## Al2Mg2Ba [Cm, No. 8]
DFT-PBEsol results
remark: doubtful: it includes the strain energy of another functional's geometry
ΔHf: -0.1 eV per atom

## WZrHf2C4 [C2/m, No. 12], biaxial ε∥ = -0.5%, (100) plane
DFT-PBEsol results
average volume per atom: 12 Å³/atom